First-principles data

The reaction O-Ni(C5H5)* + H2O → O-Ni(OH)* + CpH (co-reactant's ligand exchange; following O-H* + NiCp2 → O-Ni(C5H5)* + CpH; the grafted Ni is bonded to one O of the surface) on α-cristobalite SiO2(101) with 4.9 single silanols per nm² (1.63 nm² cell) was studied in RPBE//r2SCAN+rVV10 (remark: r2SCAN+rVV10 missed its lab check on barriers; a higher saddle may lie on the way), where its activation energy from the adsorbed state equals 1.49 eV, its ETS − E(separated reactants) equals 1.28 eV, its Eb,rev referenced to the adsorbed products equals 0.44 eV and its overall barrier height, largest energy difference between any state and a later, higher one, counting desorption equals 1.49 eV.
The etch step (*Ge)3GeF + H2O(g) → (*Ge)2GeF(OH) + *GeH (H2O breaking the Ge-Ge back bond) on Ge(111), with one F on each top Ge atom (1.25 nm² cell) was studied in rev-vdW-DF2//r2SCAN+rVV10 (remark: r2SCAN+rVV10 missed its lab check on barriers), where its activation energy from the adsorbed state equals 1.84 eV, its ETS − E_separated reactants equals 1.38 eV and its reverse barrier equals 0.80 eV.